Calculated properties

We ran DFT-r2SCAN on ZnInGaO4 [R3m] and found that its electron mass in the lightest direction is 0.23 mₑ, its electron mass in the heaviest direction is 0.24 mₑ, its electrons' distance to the next band at their edge is 3.19 eV, its electrons' least distance to the next band, among the states near their edge is 3.01 eV, its distance from the electrons' edge to the other spin's is 0.00 eV and its hole mass in the lightest direction is 1.56 mₑ. Experiment gives ZnInGaO4 (amorphous) an electron mass of 0.34 m_e.

We ran DFT-r2SCAN on a Ne interstitial in cubic W7Mo [Im-3m, no. 229] and found that its binding energy of one added Ne atom is -11.05 eV, its volume that one added Ne atom takes up is 15.1 Å³ and its change of the cell's net moment with one Ne atom added is 0.00 μB.

We ran DFT-HSE06 on monoclinic Ba2SrTeO6 [C2/m, no. 12] and found that its net moment is 0.0 μB per atom.

When rhombohedral GdScO2 [R-3m, no. 166] is calculated with mBJ, the calculated excess of the least direct gap over the band gap in mBJ is 0.09 eV.

We ran DFT-r2SCAN on orthorhombic NaScHfO4 [Pmc21, no. 26] and found that its bulk modulus is 127 GPa.

We ran DFT-r2SCAN on ScMgIn [P-62m] and found that its energy of formation is -0.4 eV per atom.

We ran optB88-vdW on VSe2 [P63/mmc] and found that its energy of formation is -0.7 eV per atom.

We ran DFT-r2SCAN on an orthorhombic CoIr2(015) slab [Immm, no. 71] and found that its surface energy is 2.5 J/m².

We ran G0W0 from r²SCAN, before the exciton on monoclinic HgZn2Te3 [Cc, no. 9] and found that its calculated band gap by G0W0, before the exciton is 1.56 eV.

We ran DFT-PBEsol on Ti4As3 [I-43d] and found that its net moment is 0.0 μB per atom.

When monoclinic Al2Te4O11 [P21/c, no. 14] is calculated with DFT-HSE06, the calculated least direct gap is 4.07 eV.

We ran DFT-r2SCAN on monoclinic Y6C2N [C2/m, no. 12] and found that its surface energy of the lowest termination of the easiest face is 0.87 J/m² and its work function of the lowest termination of the easiest face is 3.77 eV.

We ran r²SCAN+rVV10 on cubic Pb6GeO8 [F-43m, no. 216] and found that its volume is 20 Å³ per atom.

When cubic Hf4CoAg [F-43m, no. 216] is calculated with DFT-r2SCAN, the density is 12.68 g/cm³, the energy above competing phases is 65 meV/atom, the cohesive energy is 5.63 eV/atom and the states at Fermi level is 0.79 per eV per atom.

When cubic V3Al2C [P4132, no. 213] is calculated with DFT-r2SCAN, the energy of formation is -0.5 eV per atom.

We ran evGW0 from r²SCAN on monoclinic InIBr [C2, no. 5] and found that its least direct gap by evGW0 is 4.39 eV.

We ran DFT-r2SCAN on a cubic Cu3TiS4(100) slab [P-43m, no. 215] (remark: on (100), next to Cu and S) and found that its barrier to splitting gaseous H2 in r2SCAN is 0.52 eV, its barrier to splitting adsorbed H2 in r2SCAN is 1.19 eV, its transition-state energy for splitting H2 in r2SCAN is 0.52 eV and its energy of H2's fragments side by side in r2SCAN is 0.19 eV.

We ran DFT-HSE06 on orthorhombic RbAs [P212121, no. 19] and found that its calculated least direct gap is 1.29 eV.

When an orthorhombic Y3Ni(110) slab [Pnma, no. 62] is calculated with DFT-r2SCAN, the surface energy is 1.2 J/m².

We ran B3LYP on tetragonal ZnBeSe2 [I-42d, no. 122] and found that its volume is 21 Å³ per atom.

We ran DFT-r2SCAN on trigonal Ba6Ru3O12Cl2 [P-3m1, no. 164] and found that its bulk modulus is 60 GPa.

When chalcopyrite ZGP [I-42d, no. 122] is calculated with r²SCAN+rVV10, the energy of the cheapest swap of two unlike atoms is 1.07 eV.

When a trigonal LaHfSbO6(0001) slab [P312, no. 149] is calculated with band alignment (HSE06, as a correction to r²SCAN) (remark: about 2.1 eV more on a face of like energy), the barrier for holes from cubic SiC by HSE06 is -0.41 eV.

We ran a search for surface states (r²SCAN) on Sn3WO6 [C2/c] and found that its calculated semilocal surface band gap is 1.97 eV.